[r²SCAN+rVV10] I4/mmm SnF4(001) on Fm-3m PbTe(100): work of separation = 0.260 J/m², shortest distance across = 2.91 Å, interface dipole = 2.04 eV
[r²SCAN+rVV10] CaAgP(10-10) (P-62m) covered by CaMg2Bi2(0001) (P-3m1): work of separation = 1.34 J/m², shortest distance across = 2.55 Å, interface dipole = -0.211 eV